Computed values

LiTiRhGe in F-43m by DFT (PBEsol) -> lowest ω_opt(Γ) (< 0 if imaginary) 201.2 cm-1, relative permittivity ε_r (electronic contribution, averaged over directions) 19.90, direction-averaged n(0) 4.461, linear birefringence (e-ray index minus o-ray index) 0.000
Cd4HgZnTe6 in P3m1, no. 156 by SG4 -> lowest ω_opt(Γ) (< 0 if imaginary) 16.04 cm-1
Ta3Mn5Co3Zn in P3m1, no. 156 by SevenNet-l3i5 (machine-learned potential) -> lowest ω_opt(Γ) (< 0 if imaginary) 65.57 cm-1
HfPt6Ge6 in P6/mmm, no. 191 by PET-OMat-S (machine-learned potential) -> lowest ω_opt(Γ) (< 0 if imaginary) -78.52 cm-1
Ca2Lu2O5 in P4/mmm, no. 123 by DFT (PBEsol) -> lowest ω_opt(Γ) (< 0 if imaginary) -165.6 cm-1, relative permittivity ε_r (electronic contribution, averaged over directions) 4.442, direction-averaged n(0) 2.108
AgCu2PTe4 in I-42m, no. 121 by N12 -> lowest ω_opt(Γ) (< 0 if imaginary) 30.38 cm-1
C7H5IO2 in P21, no. 4, pressurized to 3 GPa by rVV10 -> lowest ω_opt(Γ) (< 0 if imaginary) 39.58 cm-1
C4H5N3Se5 in P-1, no. 2 by r2SCAN+D3(BJ) -> lowest ω_opt(Γ) (< 0 if imaginary) 22.54 cm-1, relative permittivity ε_r (electronic contribution, averaged over directions) 4.846, direction-averaged n(0) 2.201
Sr2CaNbO6 in C2/m, no. 12 by MACE-MPA-0 (machine-learned potential) -> lowest ω_opt(Γ) (< 0 if imaginary) -73.28 cm-1
CsMg2Cd2As3 in P4mm, no. 99 by PET-MAD-S 1.6+D3(BJ) (machine-learned potential) -> lowest ω_opt(Γ) (< 0 if imaginary) 46.77 cm-1
Mg2TaN3 in C2/m, no. 12 by DFT (PBEsol) -> lowest ω_opt(Γ) (< 0 if imaginary) 51.81 cm-1
NbRuFeIn in F-43m, no. 216 by HSE06 hybrid DFT -> lowest ω_opt(Γ) (< 0 if imaginary) 186.6 cm-1
CrMoS4Cl in P4/nmm, no. 129 by r2SCAN+rVV10 -> lowest ω_opt(Γ) (< 0 if imaginary) -99.33 cm-1
BeSc2SiN4 in I-42m, no. 121 by DFT (PBEsol) -> lowest ω_opt(Γ) (< 0 if imaginary) 229.3 cm-1, relative permittivity ε_r (electronic contribution, averaged over directions) 6.289, direction-averaged n(0) 2.508, linear birefringence (e-ray index minus o-ray index) 0.082
La3CP in Cmcm, no. 63 by PET-OMAD-S (machine-learned potential) -> lowest ω_opt(Γ) (< 0 if imaginary) 54.36 cm-1
magnesium metagermanate (MgGeO3) in P4mm, no. 99 by rev-vdW-DF2 -> lowest ω_opt(Γ) (< 0 if imaginary) -68.35 cm-1
Be2ZnSe2Te in I-4m2, no. 119 by SevenNet-0 (machine-learned potential) -> lowest ω_opt(Γ) (< 0 if imaginary) 75.21 cm-1
Mg2Cu in Fm-3m by CHGNet 0.3.0 (machine-learned potential) -> lowest ω_opt(Γ) (< 0 if imaginary) 136.4 cm-1
Ru4Cu in Immm, no. 71 by PET-OMat-S (machine-learned potential) -> lowest ω_opt(Γ) (< 0 if imaginary) 108.2 cm-1
ordered Zr1.5Ti0.5CIn in P3m1, no. 156 by PET-MAD-S 1.6 (machine-learned potential) -> lowest ω_opt(Γ) (< 0 if imaginary) 57.48 cm-1
La4SbP2Se in P2/m, no. 10 by DFT (PBEsol) -> lowest ω_opt(Γ) (< 0 if imaginary) 76.83 cm-1
Nb4LiAlC2 in P-6m2, no. 187 by PET-OMat-S (machine-learned potential) -> lowest ω_opt(Γ) (< 0 if imaginary) 56.80 cm-1
Cs2LuScS4 in R-3m, no. 166 by SevenNet-0 (machine-learned potential) -> lowest ω_opt(Γ) (< 0 if imaginary) 37.79 cm-1
Ga5AlN3As3 in Cm, no. 8 by PET-MAD-S 1.6 (machine-learned potential) -> lowest ω_opt(Γ) (< 0 if imaginary) 63.20 cm-1